DFT results

Task: estimate the optB88-vdW//r2SCAN+rVV10 result for the reaction Et2S → C2H5S* + C2H5* (Et2S = diethyl sulfide) on clean Mo(110) (lateral cell area: 1.12 nm²) (remark: not checked against measurements).
Answer: energy of the adsorbed products relative to the separated reactants -3.17 eV

Task: estimate the HSE06 result for a Pt interstitial (Pt_i) in alpha-quartz SiO2 (#154) (remark: a lower state may be missing; spin-orbit coupling matters here, and is left out; less sure for a partly filled d or f shell; the host's gap may be too narrow; this method missed its lab check).
Answer: E(2+/+) - E_VBM 1.67 eV, E_CBM - E(2+/+) 6.15 eV, E(+/0) - E_VBM 3.59 eV, E_CBM - E(+/0) 4.23 eV, E(0/2-) - E_VBM 6.25 eV and E_CBM - E(0/2-) 1.57 eV

Task: estimate the transition-state theory on RPBE with r2SCAN+rVV10's prefactor result for a single Cu adatom on Ta(110) with Ge in a quarter of its top layer (remark: not checked against measurements; the clean slab's structure differs between functionals; the added element's arrangement is assumed; the prefactor is assumed, and may be tenfold off).
Answer: rate constant kex(25 °C) per path for exchange with a surface atom 380000 s⁻¹, rate constant kex(100 °C) per path for exchange with a surface atom 9.6e+06 s⁻¹, rate constant kex(250 °C) per path for exchange with a surface atom 3.8e+08 s⁻¹ and rate constant kex(400 °C) per path for exchange with a surface atom 3e+09 s⁻¹

Q: What does ωB97M-V/SMD//B3LYP-D4 give for the H3PO4-induced splitting of the Si–N bond in a water-solvated silicon nitride cluster (Si(NH2)F2-NH2) (explicit solvation by 3 further H2O, 1 mol dm⁻³ etchant, by an associative mechanism) (remark: this method missed its lab check)?
A: The electronic energy of the sixth transition state relative to the separated reactants (Si-N breaks) is -113.7 kJ/mol and the ΔE_elec of the product complex vs. separated reactants is -185.0 kJ/mol.

Q: What does r²SCAN give for a 180° domain wall of (010) orientation in ZrO2 in its polar orthorhombic Pca2_1 structure (tetragonal displacement pattern conserved, zero shift between polar layers, (εa, εb) = (0%, -3%) perpendicular to P) (remark: not checked against measurements)?
A: The σDW is 386.9 mJ/m², the domain-wall migration barrier for a one-step shift of the whole wall, with O staying in its cation tetrahedron is 20.2 mJ/m² and the polarization discontinuity across the wall, O retained in its cation tetrahedron is 116.6 μC cm⁻².

Q: What does ωB97X-D3(BJ) give for the gas-phase abstraction CuI + H → Cu + HI?
A: The new H–I bond length in the second product is 1.61 Å and the Mayer bond order between the newly bonded H and I atoms in the second product is 0.99.

Q: What does r2SCAN+rVV10 give for Sn-site Ag (Ag_Sn) in α-SnO?
A: The shortest Ag–O bond length, q = -1 is 2.49 Å and the Ag displacement from the ideal lattice site, charge state -1 is 0.35 Å.

Task: estimate the HSE06 (partly with r2SCAN force constants) + T-matrix and Boltzmann transport result for Ge on Ga's site in zinc-blende GaP (F-43m) (charge +1, no free-carrier scattering, 1e20 defects/cm³) (remark: the same calculation in r2SCAN missed its lab check on dopants that give free carriers; the defect's scattering is probably a little low).
Answer: defect contribution to the mean phonon scattering rate at 0.5 THz 0.00051 ns⁻¹, defect contribution to the mean phonon scattering rate at 1 THz 0.0082 ns⁻¹, defect contribution to the mean phonon scattering rate at 1.5 THz 0.045 ns⁻¹, defect contribution to the mean phonon scattering rate at 2 THz 0.23 ns⁻¹ and defect contribution to the mean phonon scattering rate at 3 THz 6.0 ns⁻¹

Q: What does r2SCAN+rVV10 give for dicobalt hexacarbonyl tert-butylacetylene adsorbed on amorphous Si3N4 with 4.3 NH2 and 4.3 NH per nm² (undissociated, 0.43 molecules/nm²) (remark: one small patch, and a learned potential made the glass; the surface is metastable, as it has a lower form)?
A: The nearest nonbonded approach of adsorbate H to surface H is 2.06 Å and the largest change in Co-C bond length on adsorption is 0.014 Å.

Task: estimate the ωB97X-D3(BJ) result for gaseous HfCp(OMe)2⁻ (singlet, anion of: (cyclopentadienyl)dimethoxohafnium) (remark: more diffuse functions might bind the anion more; the ion is at best metastable).
Answer: Hirshfeld charge of the hafnium atom 0.21 e, Hirshfeld (stockholder) charge of coordinated cyclopentadienyl -0.49 e and Hirshfeld charge summed over the atoms of a single methoxo ligand -0.35 e

Q: What does HSE06 on r2SCAN+rVV10 geometries give for Ga_Al at the 180° domain wall parallel to (10-10) in hexagonal wurtzite AlN (zigzag inversion domain boundary (IDB*), charge state q = 0, one defect per 185 Å² of wall, planar wall motion) (remark: not checked against measurements)?
A: The barrier to the wall stepping through the defect in the more favorable direction is 5.989 eV, the activation energy of the single wall step that crosses the defect, taken in the harder direction is 6.006 eV, the maximum cumulative energy rise as the domain wall passes the defect, easier direction is 6.052 eV, the maximum cumulative energy rise as the domain wall passes the defect, harder direction is 6.053 eV and the ΔE‡ for motion of the undefected domain wall, same area of wall is 5.947 eV.

Task: estimate the PBEsol result for Pbca-HfO2 (antipolar orthorhombic polymorph) (εxx = εyy = -2% referred to the polar phase's (011) plane, this phase's own lowest-energy orientation) (remark: not checked against measurements).
Answer: pseudocubic lattice parameter, shortest axis 4.996 Å, pseudocubic lattice parameter bpc, with apc ≤ bpc ≤ cpc 5.036 Å and longest pseudocubic lattice parameter 5.124 Å